Computed values

compound, space group, case, theory, remark, electron band mass [m0]
SnGeSi4O12, "C2, monoclinic", -, revPBE+D3, -, 0.70
Pb2LaNbO6, Pmm2, -, r²SCAN+rVV10, -, 0.40
LiNbO2, P63/mmc, -1% biaxial strain in the (11-20) plane, optB88-vdW, -, 1.46
monoclinic HfO2, "P2_1/c, monoclinic", under biaxial strain of -2% in the (001) plane, PW91, -, 1.54
Cs2SnBr3I3, Fmm2, +1.5% shear strain between [001] and [010], MS2, -, 0.29
WMoO6, Pm, -1% biaxial strain in the (001) plane, LDA, doubtful, 0.54
SnSi3O8, "P2/m, monoclinic", +1.5% [001] uniaxial strain, vdW-DF, -, 0.48
Pb2SSe, "Amm2, orthorhombic", -, LDA, -, 0.14
ZnSiN2, "P2_1/c, monoclinic", -, PBE+U, -, 0.32
Pb2TiSnO6, P4/mmm, -, r2SCAN, doubtful, 0.77
GaBO3, "R-3c, rhombohedral", at the lattice parameters of AlBO3, PBEsol, -, 0.60
ScSn2BiO6, "Imm2, orthorhombic", P = 6 GPa, PBE, -, 0.74